{"compound": "NbN", "system": "film with its surfaces parallel to the (10-10) planes, approximately 8 Å thick, with Ta on the outermost Nb sites", "method": "PBE", "mean distance to the nearest neighbour [Å]": 2.149, "height between the outermost atoms [Å]": 6.431, "distance from a replaced site to the nearest atom of the rest of the film [Å]": 2.117}
{"compound": "ilmenite-type MgSnO3", "space_group": "R-3", "system": "(0001) surface, 4.8 Å film", "method": "PBE", "mean distance to the nearest neighbour [Å]": 1.953, "distance between the film's outermost nuclei [Å]": 3.142, "shortest distance between two atoms [Å]": 1.921}
{"compound": "InAlAsSb", "space_group": "P3m1", "system": "(11-20) surface, 6.4 Å film", "method": "LDA", "mean distance to the nearest neighbour [Å]": 2.539, "distance between the film's outermost nuclei [Å]": 5.085, "shortest distance between two atoms [Å]": 2.419}
{"compound": "Pd2In3", "space_group": "P-3m1", "system": "(0001) surface, 5.6 Å film", "method": "PBE", "mean distance to the nearest neighbour [Å]": 2.830, "distance between the film's outermost nuclei [Å]": 3.895, "shortest distance between two atoms [Å]": 2.827}
{"compound": "D019 WCo3", "space_group": "P63/mmc", "system": "(0001) surface, 4.1 Å film", "method": "PBE", "mean distance to the nearest neighbour [Å]": 2.390, "distance between the film's outermost nuclei [Å]": 2.034, "shortest distance between two atoms [Å]": 2.390}
{"compound": "monoclinic ZrHfO4(001) surface", "space_group": "P21/c", "system": "8.0-Å-thick slab", "method": "PBEsol", "mean distance to the nearest neighbour [Å]": 2.011, "distance between the film's outermost nuclei [Å]": 6.850, "shortest distance between two atoms [Å]": 1.949}
{"compound": "FeCo", "system": "film with its surfaces parallel to the (110) planes, approximately 8 Å thick, with Pt on the outermost Fe sites", "method": "PBE", "mean distance to the nearest neighbour [Å]": 2.446, "height between the outermost atoms [Å]": 6.210, "distance from a replaced site to the nearest atom of the rest of the film [Å]": 2.465}
{"compound": "orthorhombic Ni3Ru(100) surface", "space_group": "Pmmn", "system": "6.2-Å-thick slab", "method": "PBEsol", "mean distance to the nearest neighbour [Å]": 2.455, "distance between the film's outermost nuclei [Å]": 4.049, "shortest distance between two atoms [Å]": 2.434}